Calculations on rock salt calcia (No. 225) (biaxial ε_∥ = -3.6%, (110) plane) with HLE17 yield an electron effective mass of 0.65 m_0. As measured, unstrained CaO (phase not stated) has an electron mass of 0.5 m_e (700 K, Hall mobility).